Zn2SnGeN4 (Pc) by r2SCANh → static dielectric constant ε_0 10.5
alpha-dimagnesium tricarbide by r2SCANh → static dielectric constant ε_0 10.0
Li2MgSiTe4 (I-4) by r²SCAN → static dielectric constant ε_0 7.7
TiGeO₃ (R3̄) by r2SCANh → static dielectric constant ε_0 26.7
KNaSn₂Cl₆ (R3) by r2SCAN+rVV10 → static dielectric constant ε_0 10.3
LiSrCuSiS₄ (Pc) by r²SCAN → static dielectric constant ε_0 10.2
CaBeSiO4 (Cc) by r²SCAN → static dielectric constant ε_0 8.5
Sm2Zr3O9 (P-1) by r²SCAN → static dielectric constant ε_0 32.5